{"compound": "CaPRh", "space_group": "P6_3/mmc, hexagonal", "method": "PBEsol", "volume [Å³/atom]": 19}
{"compound": "V2O5", "space_group": "P-1", "method": "rVV10", "lowest optical phonon at the zone centre (negative if imaginary) [cm⁻¹]": 74.17}
{"compound": "AlInS6Zn3", "space_group": "R3, rhombohedral", "method": "optB88-vdW", "mean electron mass [m_e]": 0.24}
{"compound": "AsB5P3Sb", "space_group": "R3m, rhombohedral", "method": "PBEsol", "volume [Å³/atom]": 13}
{"compound": "BaMg2O3", "space_group": "Immm", "system": "+1.6% biaxial strain in the (100) plane, other dimensions held", "method": "SG4", "energy relative to the unstrained cell [meV/atom]": 4.826, "mean in-plane stress, positive in tension [GPa]": 3.899}
{"compound": "YCu2Si2", "space_group": "I4/mmm", "method": "HSE06", "density of states within about 0.2 eV of the Fermi level [states/eV per atom]": 0.182}
{"compound": "Ge3Pb2", "space_group": "R-3m, rhombohedral", "method": "LDA", "density of states within about 0.2 eV of the Fermi level [states/eV per atom]": 0.299}
{"compound": "CuF4Mg", "space_group": "P2_1/c, monoclinic", "method": "HISS", "net moment [μB/atom]": 0.2}